crystal  symmetry  system  functional  remark  result  lab value
C15 Mo₂Zr  -  Ta dopant on a Zr site (Ta(Zr)), 1 out of 8  vdW-DF-cx  doubtful: it includes the strain energy of another functional's geometry  substitution energy 0.5 eV  -
SnGe₃  #186  neutral Ge vacancy (V(Ge)) (next to 4 Ge), tin-rich, 32 atoms/cell  SevenNet-0 (machine-learned potential)  -  formation energy 0.7 eV  -
AgGaTe2  I-42d  (110) surface, 6.7 Å film  HSE06 hybrid DFT  -  electron affinity 4.3 eV  -
Cu₂Mg Laves phase  -  neutral Mg vacancy (V(Mg)), 24-atom supercell  DFT (PBE)  -  mean outward shift of the defect site's first shell of neighbours -0.016 Å; largest shift of a host atom 0.214 Å  -
LiMg2Ga  Fm-3m  neutral Li vacancy, 32-atom cell  DFT-LDA  -  mean outward shift of the defect site's first shell of neighbours -0.103 Å; largest shift of a host atom 0.103 Å  -
CoVSi  #216  (1 1 0) surface, slab thickness = 7.7 Å  DFT (PBEsol)  -  work function 4.5 eV  -
RhFe  -  (110)-cut slab, around 8 Å in thickness  r2SCAN meta-GGA  -  net magnetic moment 2.2 μB per atom  -
Ti₂Ni  #225  (1 1 1) surface, slab thickness = 10.0 Å  DFT (PBE)  doubtful: it includes the strain energy of another functional's geometry  surface energy 1.5 J/m²  -
Ag₂S  #63  (1 0 0) surface, slab thickness = 9.3 Å  DFT (PBEsol)  -  mean distance to the nearest neighbour 2.410 Å; distance between the film's outermost nuclei 7.950 Å; shortest distance between two atoms 2.347 Å  -
Hf₂Te₃S₃  #6  2D form, 1-layer slab  PBE+D3(BJ)  doubtful  cleavage energy 0.5 J/m²  -
Al₄P₂AsSb  #25  -  GFN1-xTB (tight binding)  -  volume 22 Å³ per atom  -
Sn₂Au₇Rb₄  #166  -  DFT (PBE)  -  density of states within about 0.4 eV of the Fermi level 0.260 states/eV per atom  -
L12 Zn₃Nb  -  -  DFT (PBE)  -  density of states within about 0.4 eV of the Fermi level 0.351 states/eV per atom  -
CsRb3Au4  Im-3m  -  r2SCAN meta-GGA  -  density 6.832 g/cm³; mean distance to the nearest neighbour 3.595 Å; lattice constant a 8.302 Å; mean distance from Cs to its 8 nearest neighbours 3.595 Å; mean distance from Rb to its 8 nearest neighbours 3.595 Å  -
Al₄Se₃S  #156  Cd dopant on an Al site (Cd(Al)) (site 2 of 4), 1 out of 16  HSE06 hybrid DFT  -  calculated widest gap near the Fermi level 1.332 eV; calculated gap between filled and empty levels 0.000 eV; net spin moment of the cell 0.966 μB; largest spin moment on one atom 0.084 μB  -
Li4RhH4  I4/m  O substituting for H, 1 in 16  DFT (PBE)  -  density of states within about 0.4 eV of the Fermi level 0.134 states/eV per atom  -
AlB₂N₃  #44  (1 0 0) surface, slab thickness = 4.1 Å  DFT (PBE)  -  ionization potential 5.5 eV  -
AlIn₅P₂As₄  #6  neutral In vacancy (V(In)) (site 4 of 5), 24 atoms per supercell, pure elements as reference  PBE+D3(BJ)  doubtful: it includes the strain energy of another functional's geometry  formation energy 3.5 eV  -
Ti₃HfSi₄  #6  Sc dopant on a Hf site (Sc(Hf)), 1 out of 4  optB88-vdW  -  density of states within about 0.4 eV of the Fermi level 0.417 states/eV per atom  -
SnZnCdO₄  #51  -  DFT (PBE)  -  volume 13 Å³ per atom  -
MgGeO₃ ilmenite  -  (0001) surface, slab thickness = 9.3 Å  HSE06@PBE  -  electron affinity 1.8 eV  -
ZrHfAl₄C₅  #160  neutral C vacancy (V(C)) (site 5 of 5), 33-atom supercell  DFT (PBEsol)  -  mean outward shift of the defect site's first shell of neighbours 0.090 Å; largest shift of a host atom 0.473 Å  -
PtRh  #166  (112̄0) surface, slab thickness = 9.7 Å  DFT (PBE)  -  density of states within about 0.2 eV of the Fermi level 1.910 states/eV per atom  -
Ti  #191  (0001) surface, slab thickness = 10.4 Å  MEAM (force field)  -  surface energy 2.2 J/m²  Ti (phase not stated): mean surface energy = 1.69 J/m² (at the melting point)
In2Al3As4Sb  Cm  neutral Al-on-As antisite (site 3 of 4), 30-atom cell, from the pure elements  PBE+D4  doubtful: it includes the strain energy of another functional's geometry  formation energy 2.5 eV  -
Sc2Al  P63/mmc  -  CHGNet 0.3.0 (machine-learned potential)  -  volume 21 Å³ per atom  -
W₂NbCN₂  #187  (112̄0) surface, slab thickness = 8.7 Å  DFT (PBE)  doubtful: it includes the strain energy of another functional's geometry  surface energy 2.9 J/m²  -
ZrCo₂Si₂  #139  Ni dopant on a Co site (Ni(Co)), 1 out of 10  DFT (PBEsol)  -  substitution energy 0.1 eV  -
AlGa₂As₃  #8  neutral Al antisite on the Ga site (Al(Ga)), 30 atoms per supercell, pure elements as reference  rSCAN  doubtful: it includes the strain energy of another functional's geometry  formation energy -0.4 eV  -
hP12-WB₂  #194  neutral W vacancy (V(W)), 48-atom supercell  r2SCAN+rVV10  -  density of states within about 0.4 eV of the Fermi level 0.254 states/eV per atom  -
HfO₂  #137  -  DFT (PBE)  doubtful  hole mass (harmonic mean over directions) 1.279 m_e  -
ZnMg₂O₃  #164  (112̄0) surface, slab thickness = 4.5 Å  PBE+D3  doubtful: it includes the strain energy of another functional's geometry  surface energy 2.4 J/m²  -